- Sc3PdO [Cmcm], S substituting for O, 1 in 6: r2SCAN substitution energy 2.81 eV
- cubic Sb5Se8 [F-43m, No. 216], Te-on-Se substitution (TeSe) (3-fold site), on 1 of 32 sublattice sites: HSE06 (remark: doubtful: the cells may differ in a second way, such as a distortion that only some of them made, so their differences needn't come from the stated change) density of states within about 0.4 eV of the Fermi level 0.157 states/eV per atom
- tetragonal BaMgGaSn2 [I-4m2, No. 119], (100)-oriented surface, d_slab = 4.7 Å: PBEsol density of states within about 0.2 eV of the Fermi level 0.901 states/eV per atom
- monoclinic Cu2HgSiTeS3 [Cm, No. 8]: vdW-DF2 energy of mixing from Cu2HgSiTe4 and Cu2HgSiS4 in the I-42m structure 23.25 meV/atom
- monoclinic Pt3Ge2Si2 [C2/m, No. 12]: PBEsol density of states within about 0.2 eV of the Fermi level 0.288 states/eV per atom
- SrCa3Ir2Au2In8 [Cm]: PET-OMat-S (machine-learned potential) shear modulus (Hill average) 21.66 GPa, Young's modulus (Hill average) 57.81 GPa, highest zone-centre vibration of the computed cell 170.3 cm⁻¹, energy of mixing from Sr2IrAuIn4 and Ca2IrAuIn4 in the Amm2 structure -0.197 meV/atom, Poisson's ratio (Hill average) 0.335, longitudinal speed of sound in a polycrystal 3.267 km/s
- PbTe [P63/mmc]: PBEsol formation energy -0.33 eV per atom [expt.: PbTe (Fm-3m): formation enthalpy = -70.7 kJ/mol (298 K)]
- rhombohedral ZrTe2 [R-3m, No. 166], atomically thin sheet, 4-layer slab: HSEsol+SOC density of states within about 0.2 eV of the Fermi level 0.180 states/eV per atom
- monoclinic Cs5H4Br [C2/m, No. 12], (100)-oriented surface, d_slab = 13.2 Å: BEEF-vdW (remark: doubtful: it includes the strain energy of another functional's geometry) surface energy 0.21 J/m²
- monoclinic W2SeTe3 [Cm, No. 8], atomically thin sheet, 2-layer slab: r2SCAN+rVV10 (remark: doubtful) electron affinity 3.56 eV
- Sc3Ir2Ga4, (001) surface slab, approximately 14 Å thick, indexed in the unit cell of the ordered structure: HSE06 calculated band gap 0.00 eV
- tetragonal YMn2Al2C [P4/mmm, No. 123]: r2SCAN lattice constant a 3.889 Å, lattice constant c 5.677 Å
- Sn3GeO8 [Immm], (001) surface, 10.0 Å film: HSE06 calculated smallest direct gap 2.494 eV
- hexagonal Zr5Pb3Se [P6_3/mcm, No. 193], Te-on-Se substitution (TeSe), on 1 of 4 sublattice sites: HISS density of states within about 0.4 eV of the Fermi level 0.324 states/eV per atom
- trigonal Li2TiN2 [P-3m1, No. 164], neutral Ti vacancy (VTi), periodic cell with 45 atoms: r2SCAN (remark: doubtful: the moment doesn't fit the electron count, so bands are partly filled on this k-mesh) net spin moment of the cell 3.559 μB, largest spin moment on one atom 0.432 μB
- orthorhombic TiSnS3Se [Imm2, No. 44], (110)-oriented surface, d_slab = 10.1 Å: PBEsol ionization potential 5.52 eV